Computed values

According to r2SCAN+rVV10, the (100) surface of Mg4Sb2Te (I-42d) has an ionization potential (IP) of 4.7 eV.